hydroxylated monoclinic HfO2(-111), with 2.3 terminal OH and 2.3 bridging OH per nm², surface O atom (bonded to 3 Hf, and to Hf of the adsorbate; 1.4 Å below the adsorbate-free surface's top heavy atom) beside the adsorbed product of the step O-H* + O-Hf(NEt2)3* → (O)2Hf(NEt2)2* + HNEt2 (earlier: Hf(NEt2)4 binds at O-H and loses NEt2 as HNEt2), coverage 0.76 per nm²; r2SCAN on r2SCAN+rVV10 geometries (remark: the product may have lower forms); ground-state q_Bader(O): -1.34 e; QTAIM charge of O in the presence of the core hole, including the hole's charge: -0.82 e
aqueous cleavage of the Si-N bond of SiF3-N(SiH3)2 (a cluster model of silicon nitride) by water (helped by NH4⁺), 3 additional explicit H₂O, etchant at 1 mol L⁻¹, associative reaction path; r2SCAN-D4/SMD//B3LYP-D4 (remark: this method missed its lab check; the change with temperature is unreliable; ωB97M-V's Si-N barriers are far below those from measured etch rates); log10 of the Eyring rate constant per bond (s⁻¹) at 80 °C and 1 M etchant: 5.5
the gas-phase dissociative ionization e⁻ + GaMeCl2 → GaCl2 + CH3⁺ + 2 e⁻; ωB97M-V//ωB97X-D3(BJ) (remark: not checked against measurements); minimum energy thermochemically required for the reaction at 0 K: 12.95 eV
(111) γ-surface point halfway along 1/6[11-2] in a random fcc Cu0.917In0.083 alloy, in the absence of segregation; r2SCAN (remark: rough); expansion perpendicular to the fault plane: 0.05 Å
Cl_O in amorphous In-Ga-Zn-O (In:Ga:Zn = 4:2:3), in place of an O atom that was bonded to two Ga (1.89, 1.92 Å) and two In (2.29, 2.30 Å); HSE06 (relaxed in HSE06) (remark: a learned potential made the glass; not checked against measurements; one site in one model; includes a lasting rearrangement of the glass); E_CBM - E(+/-): -1.09 eV
InCl3 on a distorted clean cubic TaN(100) surface, coverage 0.65 per nm², reacted: split into InCl2 (on Ta) and Cl (on Ta), 1 In-Cl bond opened; r2SCAN+rVV10 (remark: this method missed its lab check; the thin slab distorts; counts from the monomer, though the vapour can be largely dimers; the surface is metastable, as it has a lower form; other products may be lower); reactive adsorption energy E_ads vs. gas-phase adsorbate (more negative = stronger binding): -5.39 eV
gaseous Si(NMe2)(OMe), name: (dimethylamido)(methoxo)silicon; ωB97M-V without VV10//ωB97X-D3(BJ) (remark: not checked against measurements); average static electronic dipole polarizability: 12.5 Å³
cadmoselite (CdSe), substitutional Ti on the Cd site (Ti(Cd)), each chemical potential set to the energy per atom of the pure element; HSE06 (remark: a hybrid suits this metal reservoir poorly; not checked against measurements); formation energy for EF in the middle of the band gap: -1.19 eV; lowest-formation-energy charge state at midgap: 1 e; E_f(q = +2, EF = E_VBM): -2.42 eV; E_f(q = +1, EF = E_VBM): -1.98 eV; E_f(q = 0, EF = E_VBM): -0.58 eV
bare Cu(111), reaction thiophene → C4H4S* (with its ring open), 0.88 nm² cell, gas at 10 Pa; transition-state theory on optB88-vdW//r2SCAN+rVV10 (remark: r2SCAN+rVV10 missed its lab check on sticking probabilities); Arrhenius activation energy at 250 °C, relative to the adsorbed state: 0.91 eV; log k (base 10, k in s⁻¹) for the surface reaction from the adsorbed state at 250 °C: 2.9; log10 of the back-reaction rate constant in s⁻¹ at 250 °C: 7.8; log10(forward TOF / s⁻¹) at 250 °C, without the back reaction: -3.3
amorphous SiO2 with 4.1 OH per nm², reaction O-H* + Hf(OiPr)4 → O-Hf(OiPr)3* + iPrOH (Hf(OiPr)4 = tetraisopropoxohafnium) at a full inhibitor layer of acetic acid (bound by AcOH + OH* → C2H3O2* + H2O; 3.4 per nm²), less one molecule per cell,, 1.45 nm² cell; ωB97M-V//r2SCAN+rVV10 (remark: not checked against measurements; one patch of a glass that a learned potential made; the separated products may be too high; the slab has a lower form); net reaction energy with reactants and products at infinite separation: -0.95 eV
amorphous Si3N4 with 4.3×10¹⁴ cm⁻² NH2 and 4.3×10¹⁴ cm⁻² NH, reaction [C2H3O2]* + HfCl4 → Cl* + [C2H3O2]HfCl3 at a full inhibitor layer of acetic acid (bound by AcOH + NH2* → C2H3O2* + NH3; 4.3 per nm²), at a gas pressure of 10 Pa, in a 1.16 nm² simulation cell; transition-state theory on HSE06-D3(BJ)//r2SCAN+rVV10 (remark: not checked against measurements; its edge-sharing tetrahedra may be unusually reactive; one patch of a glass that a learned potential made; the slab has a lower form; with estimated vibrations); log k (base 10, k in s⁻¹) for the surface reaction from the adsorbed state at 250 °C: -15.3
non-crystalline In-Ga oxide of metal composition In:Ga = 1:5, O vacancy (charge +1; the missing O was bonded to 1 In and 2 Ga; nearest metals In at 2.0 Å, Ga at 2.0 Å, Ga at 3.1 Å, Ga at 3.1 Å and Ga at 3.5 Å); r2SCAN (remark: not checked against measurements; a learned potential made the glass; this form is never the stable one in HSE06); RMS field spread σB of the whole In, Ga and H EPR hyperfine pattern about its center of gravity: 315.6 mT; rms width of the whole ESR spectrum from In, Ga and H hyperfine coupling with the dominant nucleus omitted: 42.9 mT; fractional spin participation ratio in a supercell of approximately 180 atoms: 0.046
borophosphosilicate glass (Si28B6P4O75, B:P:Si = 3:2:14), reaction Si-O + HF → Si-F + H-O of one molecule with one Si-O bond, lowest identified by screening such bonds; PBE0-D3(BJ) on r2SCAN+rVV10 geometries (remark: barely checked against measurements; the glass is a bond-switching model; probably about 0.2 eV too low, to judge by coupled cluster on molecules); saddle-point energy (isolated molecule + pristine glass taken as zero): 0.65 eV
underdense amorphous InGaZnO4 of density 5.53 g/cm³, Ga atom (bonded to 4 O at 1.83 to 1.90 Å) (the 2nd highest in coupling of 4 such), quenched structure 2, no defects; r2SCAN with semicore states (remark: such values missed their lab check; a learned potential made the glass); ⁷¹Ga quadrupole coupling C_Q (eQV_zz/h): 21.7 MHz
bilayer of α-In2Se3-type Ga2S3 (fourfold side down) with its upper layer shifted 5/12 of the cell's long diagonal from AbBcA AbBcA stacking, sites lettered from the bottom, anions in capitals, AbBcA BcCaB is at 1/3; r2SCAN+rVV10 (remark: not checked against measurements); energy relative to AbBcA BcCaB stacking: 7.99 meV per unit cell; vertical distance between the nearest atomic planes of adjacent layers: 3.213 Å; electrostatic potential offset between vacuum plateaus (top minus bottom): -3139.6 mV
antiparallel bilayer SnS2 with eclipsed interfacial anions (AbC CbA stacking), atomic planes listed from the bottom, A/B/C for anions and a/b/c for cations; LDA (remark: not checked against measurements); relative stacking energy (AbC AcB set to zero): 79.05 meV per unit cell; vertical distance between the nearest atomic planes of adjacent layers: 3.665 Å